We ran r²SCAN on SrAu$_{4}$Sn (C2/m) and found that its real part of the dielectric constant at a wavelength of 633 nm is -12 and its Im(ε) at 633 nm is 17.